DFT results

Crystal & Case & Theory & Remark & Result \\
\hline
4H-SiC & interstitial Rh atom (Rh$_\text{i}$), total spin moment of 1 μB in the 0 charge state and 0 μB in the -1 charge state & DD-r²SCAN & the carrier changes its orbital on the way; such barriers missed their lab check, and real ones can be far lower & Marcus capture barrier (hole capture at charge -1) 0.46 eV \\
β-Si$_3$N$_4$ & interstitial C atom (C$_\text{i}$), total magnetic moment 1 μB for q = +3 and 0 μB for q = +2, metastable configuration at q = +2 & HISS & such barriers missed their lab check, and real ones can be far lower & Marcus capture barrier (electron capture at charge +3) 2.10 eV; classical capture barrier from the configuration-coordinate curves (hole capture at charge +2) 0.06 eV; Marcus capture barrier (hole capture at charge +2) 0.05 eV \\